Calculated properties

| Compound | Symmetry | System | Theory | Remark | Result | measured |
|---|---|---|---|---|---|---|
| SbSeI | P2₁/c, #14 | - | PBE+D3(BJ) | - | calculated widest band gap in the vicinity of the Fermi level 1.308 eV; calculated energy gap between occupied and unoccupied states 1.308 eV | SbSeI (Pnma): optical gap = 1.63 eV (optical absorption) |
| GaAl₃Sb₄ | R3m, #160 | (112̄0)-oriented surface, film 4.4 angstroms in thickness | PET-MAD-S 1.6+D3(BJ) (machine-learned potential) | - | surface energy γ 0.6 J/m^2 | - |
| W₃Au₅ | Im3̄m, #229 | - | r2SCAN meta-GGA | - | formation enthalpy 0.8 eV atom⁻¹ | - |
| chlorargyrite (AgCl) | - | - | HSE06@PBE | - | calculated widest band gap in the vicinity of the Fermi level 2.356 eV; calculated energy gap between occupied and unoccupied states 2.356 eV | band gap = 3.2 eV (indirect) |
| WSSe | R3m, #160 | atomically thin sheet, 1 monolayer | RPBE | doubtful | ionization potential 4.9 eV | - |
| PrSbTe | P4/nmm | - | DFT (PBE) | - | DOS within ~0.2 eV of EF 1.620 states/eV per atom; spin polarization near the Fermi level 87.07 %; maximum site-projected spin moment 1.928 Bohr magnetons | - |
| Ru₄CoNiAl₆ | Cmmm, #65 | (010)-oriented surface, film 18.5 angstroms in thickness | DFT (PBEsol) | - | mean nearest-neighbour (NN) spacing 2.513 Å; film thickness (nucleus to nucleus) 16.43 Å; shortest interatomic distance d_min 2.480 Å | - |
| NbC | P6₃/mmc, #194 | (112̄0)-oriented surface, film 4.7 angstroms in thickness | DFT (PBEsol) | - | DOS within ~0.2 eV of EF 0.507 states/eV per atom | - |
| BiSeI | Pnma | Pb substituting for Bi, 1 in 8 | HSE06 hybrid DFT | - | calculated widest band gap in the vicinity of the Fermi level 1.760 eV; calculated energy gap between occupied and unoccupied states 0.332 eV; net spin magnetic moment per cell 0.997 Bohr magnetons; maximum site-projected spin moment 0.155 Bohr magnetons | undoped BiSeI (Pnma): optical gap = 1.32 eV (light polarised E perpendicular to c) |
| Ba₂SrTi₃O₉ | P4mm, #99 | neutral O vacancy (VO) (site 5 of 6), supercell of 30 atoms | DFT (PBE) | - | mean outward NN displacement Δr around the defect 0.108 Å; largest displacement of a host atom 0.143 Å | - |
| B20 RhGe | P2₁3, #198 | (001)-oriented surface, film 4.8 angstroms in thickness | r2SCAN meta-GGA | doubtful | DOS within ~0.2 eV of EF 0.333 states/eV per atom | - |
| SnO2 | P3121 | - | HSE06@PBE | - | calculated lowest direct band-gap energy E_dir 3.345 eV | SnO2 (P42/mnm): band gap = 3.47 eV (298 K) |
| Mg₃CuCl₈ | P2/m, #10 | atomically thin sheet, 1 monolayer | PBE+D3(BJ) | - | DOS within ~0.2 eV of EF 0.398 states/eV per atom; spin polarization near the Fermi level -99.04 %; maximum site-projected spin moment 0.527 Bohr magnetons | - |
| PtAl | P4/mmm, #123 | (110)-oriented surface, film 13.7 angstroms in thickness | DFT (PBE) | - | surface energy γ 0.8 J/m^2 | - |
| TaMoSe₂Te₂ | P3m1, #156 | substitutional Br impurity at the Te site (BrTe) (next to 3 Ta), substituted fraction x = 1/8 | rev-vdW-DF2 | - | substitution energy E_sub -1.3 eV | - |
| FeNiB₂ | P2₁/m, #11 | (010)-oriented surface, film 4.5 angstroms in thickness | DFT (PBE) | doubtful | work function 5.2 eV | - |
| ZrNiSi₂ | Pmn2₁, #31 | (100)-oriented surface, film 5.8 angstroms in thickness | optB86b-vdW | - | DOS within ~0.2 eV of EF 0.649 states/eV per atom | - |
| VW₂Ge₂Si₄ | Fmmm, #69 | (010)-oriented surface, film 12.0 angstroms in thickness | DFT (PBE) | - | surface energy γ 1.9 J/m^2 | - |
| WReMoS₆ | - | atomically thin sheet | DFT-LDA | doubtful | DOS within ~0.4 eV of EF 0.463 states/eV per atom | - |
| LiAgH₃ | R3c, #161 | (112̄0)-oriented surface, film 10.0 angstroms in thickness | DFT (PBE) | - | DOS within ~0.2 eV of EF 0.066 states/eV per atom | - |
| HfZrO₄ | Pc, #7 | - | DFT (PBEsol) | - | cell parameter a 5.056 Å; cell parameter along the b axis 5.034 Å; unit-cell edge length c 5.242 Å | - |
| InGaPSb | P3m1, #156 | (112̄0)-oriented surface, film 8.5 angstroms in thickness | DFT (PBE) | - | mean nearest-neighbour (NN) spacing 2.522 Å; film thickness (nucleus to nucleus) 7.681 Å; shortest interatomic distance d_min 2.375 Å | - |
| Ti2PbC | P63/mmc | Hf substituting for Ti, 1 in 16 | DFT (PBEsol) | - | DOS within ~0.4 eV of EF 0.529 states/eV per atom | - |
| Ge31P | I-43m | - | AM05 | - | DOS within ~0.4 eV of EF 0.194 states/eV per atom | - |
| Sn4SeS7 | P3m1 | sheet, 2 layers | PBE+D3 | doubtful | ionization potential 6.5 eV | - |
| In₃As₂Sb | P1, #1 | substitutional Zn impurity at the In site (ZnIn) (site 4 of 6), substituted fraction x = 1/12 | DFT (PBEsol) | - | cell parameter a 4.312 Å; cell parameter along the b axis 7.652 Å; unit-cell edge length c 11.60 Å; average distance from the dopant site to its 4 nearest neighbors 2.548 Å; relative variation of the volume per atom -2.254 % | - |
| MgSnSb2 | R3m | neutral Cu interstitial, 28-atom cell | r²SCAN+rVV10 | - | DOS within ~0.4 eV of EF 0.184 states/eV per atom | - |
| SiGe | Pmma, #51 | (001)-oriented surface, 16.6-Å-thick slab passivated with hydrogen | HSEsol | - | ionization potential 5.0 eV | - |
| MgZn3O4 | Pmm2 | neutral Mg vacancy, under -1% of biaxial strain in the (001) plane, 32-atom cell | r2SCAN meta-GGA | - | net spin magnetic moment per cell 2 Bohr magnetons; maximum site-projected spin moment 0.286 Bohr magnetons | - |
| InGa₃Se₃S | P3m1, #156 | - | PBE+D3(BJ) | - | c13 10.31 GPa; c33 37.95 GPa; c44 9.50 GPa | - |
| TiTaC2 | R-3m | (11-20) surface, 9.3 Å film | WC | - | work function 3.8 eV | - |
| PbCdSeTe | R3m, #160 | - | PET-MAD-S 1.6 (machine-learned potential) | - | average volume per atom 29 A^3/atom | - |